Computed values

When a stack of monoclinic ZrO2(001) on amorphous SiO2 (heterointerface 2) is calculated with HISS (remark: one small model of the interface; the same calculation in HSE06 missed its lab check), the valence band offset (VBM of monoclinic ZrO2 less that of amorphous SiO2) is 0.69 eV and the conduction band offset (CBM of amorphous SiO2 less that of monoclinic ZrO2) is 1.82 eV.

When the reaction GaCl<sub>3</sub>(NH<sub>3</sub>)(g) + e⁻ → GaCl<sub>2</sub>(NH<sub>3</sub>)⁺(g) + Cl(g) + 2e⁻ is calculated with CCSD(T)//ωB97X-D3(BJ) (remark: not checked against measurements), the thermochemical onset at 0 K is 11.15 eV.

When a surface O atom (bonded to H and 2 La, and to Hf of the adsorbate; donating an H bond to O; 0.1 Å above the adsorbate-free surface's top heavy atom; one of 2 alike) beside the adsorbed product of the step O-H* + HfCl4 → O-HfCl3* + HCl on hydroxylated hexagonal La2O3(0001), with 10.0 OH per nm² (coverage 0.83 per nm²) is calculated with PBEsol ΔSCF on r²SCAN+rVV10 geometries (remark: its lab check passed, but had no case like this; one of several forms of this termination; the surface is metastable, as it has a lower form; the product may have lower forms; a little less sure, as it converged slowly), the O 1s BE (vs. E<sub>vac</sub> of the adsorbate-free surface, one-point calibration to experiment) is 534.74 eV.

We ran r²SCAN ΔSCF on r²SCAN+rVV10 geometries on a C atom (in C4H12NSi; bonded to 3 H and N; one of 2 alike) of reacted SiMe3(NMe2) (split into C4H12NSi (on Al and N) and CH3 (on Al)) on clean (10-10)-oriented AlN surface (adsorbed at a surface density of 1.08 × 10¹⁴ per cm²) (remark: its lab check passed, but had no case like this; other products may be lower) and found that its C 1s BE (vs. E<sub>vac</sub> of the adsorbate-free surface, one-point calibration to experiment) is 291.16 eV.